Simulation summary

(100)-oriented VSn₂ surface (#140), film thickness 10.0 Å | r2SCAN | work function: 4.57 eV